Calculated properties

Formula & Space group & Case & Functional & Remark & Result & experiment \\
\hline
Bi$_{2}$Sb$_{2}$SeTe$_{5}$ & Pm, monoclinic & - & r²SCAN+D3(BJ) & - & reciprocal of the direction-averaged inverse hole effective mass 0.142 m0 & - \\
CdTe & - & - & HSE06@PBE & - & calculated band-gap energy 1.5 eV & band gap = 1.45 eV (cubic) \\
GeSiO$_{4}$ & P2$_{1}$, monoclinic & - & LAK & - & calculated largest spacing between adjacent energy levels near the Fermi level 4.928 eV; calculated HOMO-LUMO gap 4.928 eV & - \\
HfSnS4 & P2/m & sheet, 2 layers & rSCAN & - & IP 6.9 eV & - \\
InGaNAs & P3m1, trigonal & - & r²SCAN+D3(BJ) & - & density of states N(E) averaged over approximately E$_{F}$ ± 0.2 eV 0.264 states/eV per atom; average Fermi velocity 4.519 10⁵ m/s & - \\
BiSbSe$_{2}$Te & C2/m, monoclinic & - & SevenNet-0+D3(BJ) (machine-learned potential) & - & V/N 29 Å³ per atom & - \\
ZrO$_{2}$ & - & thin (100)-oriented layer, t ≈ 8 Å, outermost O atoms replaced with S & PBE0@PBE & - & calculated direct gap E$_{g}$,dir 3.868 eV & - \\
NbWTe4 & Cm & freestanding sheet, 2-layer-thick film & r²SCAN+rVV10 & - & electron work function 5.1 eV & - \\
GaAl3B2As4P2 & Cm & - & WC & - & calculated band-gap energy 0.3 eV & - \\
Mo3ReS8 & Pmm2 & neutral Mo interstitial (Mo(i)), periodic cell with 24 atoms & PBE+rVV10L & doubtful: the cells may differ in a second way, such as a distortion that only some of them made, so their differences needn't come from the stated change & density of states N(E) averaged over approximately E$_{F}$ ± 0.4 eV 0.317 states/eV per atom & - \\
Ti$_{2}$IrNiGe$_{2}$ & Pmn2$_{1}$, orthorhombic & - & PBE & - & unit-cell parameter a 3.853 Å; cell length b 6.314 Å; unit-cell edge length c 7.328 Å; theoretical density 9.162 g/cc; average nearest-neighbour interatomic distance 2.502 Å; shortest nearest-neighbor distance 2.413 Å & - \\
GaAlN$_{2}$ & P3m1, trigonal & - & HSEsol & - & calculated largest spacing between adjacent energy levels near the Fermi level 3.871 eV; calculated HOMO-LUMO gap 3.871 eV & - \\
Ru$_{2}$B$_{3}$(10-10) slab & P6$_{3}$/mmc, hexagonal & t$_{film}$ = 7.5 Å & PBEsol & - & surface energy σ 2.9 J/m² & - \\
ScTaFe$_{2}$ & Fm-3m, cubic & - & r2SCAN & doubtful & density of states N(E) averaged over approximately E$_{F}$ ± 0.2 eV 0.167 states/eV per atom; average Fermi velocity 3.227 10⁵ m/s & - \\
BiAs(100) slab & C2/m, monoclinic & t$_{film}$ = 3.6 Å & PBE & doubtful & electron work function 4.6 eV & - \\
Mg$_{4}$SnSi$_{3}$N$_{8}$ & C2, monoclinic & Al$_\text{Si}$ center (site 2 of 2), 1 out of 6 & PBEsol+D3(BJ) & doubtful: it includes the strain energy of another functional's geometry & substitution energy E$_{sub}$ 2.2 eV & - \\